First-principles data

r²SCAN predicts that La4Au in I4/mmm has an elastic constant (C11) of 66.3 GPa, an elastic constant (C12) of 15.5 GPa, an elastic constant (C13) of 29.4 GPa, an elastic constant (C33) of 49.4 GPa, an elastic constant (C44) of 26.3 GPa and an elastic constant (C66) of 14.7 GPa.

r²SCAN predicts that Ca4YO(BO3)3 (yttrium calcium oxyborate) in Cm has an elastic constant (C46) of 5.5 GPa.

r²SCAN predicts that B2 cesium auride has a bulk modulus of 14 GPa.

r²SCAN gives Cu4Si in I4/m a permittivity at 633 nm (ε1) of -8.4 and a permittivity at 633 nm (ε2) of 6.7.

r²SCAN gives V2NiRh3 in Cmmm a resistivity times mean free path along worst axis of 13.5 ×10⁻¹⁶ Ω m² and a spin polarisation of current of 5 %.

r²SCAN gives SrCa2MgNi in P4/mmm a colour CIELAB (L*) of 80, a colour CIELAB (a*) of 2, a colour CIELAB (b*) of 2 and a colour CIELAB (C*) of 2.

r²SCAN shifted to the HSE06 gap gives Ba(BF4)2 (barium tetrafluoroborate) in R-3m an onset of direct absorption at 1 per μm of 11.47 eV, a calculated onset above band gap of 0.48 eV, an onset of direct absorption at 10 per μm of 11.56 eV, a direct absorption at 589 nm of 0.00 per μm and an efficiency of an ideal solar cell 0.5 μm thick by direct absorption of 0.0 %.

r²SCAN predicts that Y4GeCBi in Cmcm has an energy of formation of -0.80 eV/atom.

r²SCAN+rVV10 predicts that YBi2Cu2O4S2 in I4/mmm has a calculated band gap with spin-orbit coupling of 0.00 eV.

r²SCAN gives PdPt6B3 in P1 a permittivity at 633 nm (ε1) of -1.1 and a permittivity at 633 nm (ε2) of 22.

r²SCAN+U gives Na5CoO2(CO3) in P2 a mean Bader basin volume (Na) of 9.6 Å³, a mean Bader basin volume (Co) of 35.1 Å³, a mean Bader basin volume (C) of 3.5 Å³ and a mean Bader basin volume (O) of 18.3 Å³.

HSE06 predicts that ZnAl10O16 in R3m has a calculated band gap of 6.41 eV.

r²SCAN predicts that MgIr4Si6 in I-42m has a states at the Fermi level of 0.11 per eV per atom.

r²SCAN+rVV10 shifted to the HSE06 gap gives Cs2YbBr2F2 in I4/mmm an onset of direct absorption at 1 per μm of 4.12 eV, a calculated onset above band gap of 1.22 eV, an onset of direct absorption at 10 per μm of 4.25 eV, a direct absorption at 589 nm of 0.00 per μm and an efficiency of an ideal solar cell 0.5 μm thick by direct absorption of 1.1 %.

r²SCAN predicts that Mg4IrPt3 in P4/mmm has a states at the Fermi level of 0.20 per eV per atom.

r²SCAN+U predicts that KSr2PuO6 in P21/c has a calculated least direct gap of 2.42 eV and a calculated band gap with spin-orbit coupling of 1.82 eV.

r²SCAN+rVV10 predicts that Sr2YPaP4 in P2/m has an electron density of states mass of 0.51 m_e, an effective density of conduction states at 300 K of 9.2e+18 per cm³, a distance to the next conduction band of 0.04 eV, a hole mass of 0.51 m_e, a hole density of states mass of 0.71 m_e and an effective density of valence states at 300 K of 1.5e+19 per cm³.

r²SCAN gives SrMg9Ir2 in I41/amd an absorption of a small sphere in water (400 to 700 nm) of 19 μm²/μm³ and an absorption of a small sphere in water (700 to 1350 nm) of 4.5 μm²/μm³.

r²SCAN+rVV10 gives C3H9N9O2 in P21 an energy above hull of 296 meV/atom, a cohesive energy of 4.18 eV/atom and a density of 1.71 g/cm³.

r²SCAN predicts that Ba4SrB3N6 in Im-3m has a highest NQR line (N) of 0.184 MHz.

r²SCAN+rVV10 predicts that ReO3Cl in P21/c has an energy of formation of -1.46 eV/atom.

r²SCAN predicts that Hf3GeO8 in P-43m has an electrons per atom (filled shells, O 2p) of 5.0 and a band centre from the valence band top (filled shells, O 2p) of -2.55 eV.

r²SCAN+rVV10 predicts that CsTlSiTe2S in C2/m has a mean Bader basin volume (Cs) of 39.7 Å³, a mean Bader basin volume (Tl) of 34.5 Å³, a mean Bader basin volume (Si) of 11.3 Å³, a mean Bader basin volume (Te) of 48.4 Å³ and a mean Bader basin volume (S) of 33.1 Å³.

r²SCAN predicts that EuAg3P2S8 in C2/c has an electrons per atom (filled shells, S 3p) of 4.6 and a band centre from the Fermi level (filled shells, S 3p) of -2.81 eV.